First-principles data

When Te on Si's site next to a vacancy of Si in diamond cubic Si (Fd-3m) (charge -1, spin 1/2, about Cs symmetry, nucleus: Si with 4 Si at 2.36 to 2.41 Å, 2.41 Å from the atom with the most spin, mean of 2 alike) is calculated with DD-PBE0 on HSE06 geometries (remark: the isotropic part lacks core polarization), the ²⁹Si a_iso is -37.2 MHz and the anisotropic HF interaction constant b for ²⁹Si (defined by A∥ = a + 2b) is -5.37 MHz.